Calculated properties

With BLYP, we obtain for nitrogen on the oxygen site in As2 Ba1 O1 Ti2 in P4/mmm (site fraction 1/4) (remark: doubtful: it includes the strain energy of another functional's geometry) a substitutional energy of 2.1 eV.
Calculations on sulfur on the chlorine site in γ-copper(I) chloride (site fraction 1/16) with GGA-PBE yield a substitutional energy of 0.1 eV.
With r²SCAN, we obtain for gold on the zinc site in cubic Laves phase HfZn2 (site fraction 1/16) a substitutional energy of -0.3 eV.
Calculations on gallium on the aluminum site (next to 8 Al and 4 Cu) in Al3 Cu1 in C2/m (site fraction 1/27) with PET-OMat-S (machine-learned potential) yield a substitutional energy of 0.1 eV.
Calculations on titanium on the zirconium site (6-fold site) in N1 Ni2 Zr4 in Fd-3m (site fraction 1/16) with MACE-MPA-0 (machine-learned potential) yield a substitutional energy of 0.0 eV.
Calculations on mercury on the gallium site in Al1 As3 Ga2 in Imm2 (site fraction 1/10) with LDA (remark: doubtful: it includes the strain energy of another functional's geometry) yield a substitutional energy of 1.5 eV.
Calculations on F substituting for O (next to 2 Ir and 1 Ti) in TiIr2NbO8 in Cmmm (1 in 16) with r²SCAN yield a substitutional energy of -0.6 eV.
With MACE-MPA-0 (machine-learned potential), we obtain for bromine on the sulfur site in Hf2S (dihafnium sulfide) in P63/mmc (site fraction 1/8) a substitutional energy of 2.1 eV.
Calculations on aluminum on the tin site in Au1 Cu1 Ni4 Sn2 in R-3m (site fraction 1/8) with PET-OMAD-S (machine-learned potential) yield a substitutional energy of -0.8 eV.
With GGA-PBE, we obtain for phosphorus on the nitrogen site in C1 Mo1 N2 Ti2 in P-6m2 (site fraction 1/8) (remark: doubtful: it includes the strain energy of another functional's geometry) a substitutional energy of 2.1 eV.
Calculations on S substituting for Cl in CsKHCl in P4mm (1 in 8) with GGA-PBEsol yield a substitutional energy of 3.0 eV.
Calculations on a palladium substitutional in Ni (nickel) in Fm-3m (site fraction 1/27) with MACE-MPA-0 (machine-learned potential) yield a substitutional energy of 0.3 eV.
Calculations on selenium on the chlorine site in Cl1 P1 Si1 in P1 (site fraction 1/10) with LDA yield a substitutional energy of 0.7 eV.
Calculations on tin on the aluminum site (site 1 of 5) in Al5 Ga1 Sb6 in P3m1 (site fraction 1/15) with r²SCAN (remark: doubtful) yield a substitutional energy of 1.3 eV.
Calculations on Sn substituting for Ga in GaBP2 in R3m (1 in 7) with LDA (remark: doubtful: it includes the strain energy of another functional's geometry) yield a substitutional energy of 1.8 eV.
Calculations on gallium on the germanium site (next to 3 Ge and 1 Si) in Ge2 Si1 in C2/m (in-plane biaxial strain of +0.5%, (001) orientation (pseudocubic {311}), 1-in-24 substitution) with GGA-PBEsol yield a substitutional energy of 0.2 eV.
With r²SCAN, we obtain for indium on the aluminum site (12-fold site) in Al2 C2 Ti3 Y3 in Cmm2 (site fraction 1/6) a substitutional energy of -0.3 eV.
Calculations on selenium on the arsenic site in marcasite-type ruthenium diarsenide in Pnnm (site fraction 1/16) with GGA-PBEsol yield a substitutional energy of 0.2 eV.
Calculations on antimony on the lead site in B1 lead selenide (site fraction 1/16) with GGA-PBEsol (remark: doubtful: it includes the strain energy of another functional's geometry) yield a substitutional energy of 1.1 eV.
With r2SCAN+D3(BJ)-ATM, we obtain for tellurium on the iodine site in matlockite-type BaFI in P4/nmm (site fraction 1/8) a substitutional energy of 2.7 eV.
With RPBE, we obtain for bismuth on the germanium site in Ge1 Si5 in P-3m1 (site fraction 1/8) (remark: doubtful: it includes the strain energy of another functional's geometry) a substitutional energy of 1.7 eV.
With r2SCAN+D3(BJ), we obtain for H substituting for O (4-fold site) in NaLiNb2O6 in R3 (1 in 24) a substitutional energy of 4.9 eV.
Calculations on mercury on the lithium site in Al1 I1 Li1 P1 in R3m (site fraction 1/7) with GGA-PBE (remark: doubtful: it includes the strain energy of another functional's geometry) yield a substitutional energy of 0.4 eV.
With GGA-PBE, we obtain for S substituting for Cl (next to 1 Mg and 2 Zn) in a sheet of Mg2ZnCl6 (1 in 18) a substitutional energy of 2.6 eV.